Within DFT-r2SCAN, Co2PtPdSi2 (space group P4mm) (+2.25% uniaxial strain along [110]) (remark: without LO-TO splitting) is found to have a highest optical phonon frequency at Γ of 436 cm-1.
Within MACE-MPA-0 (machine-learned potential), HfGeO$_4$ (hafnium germanate) (space group C222$_1$) is found to have a lowest ω$_{opt}$(Γ) (< 0 if imaginary) of -50.09 cm-1.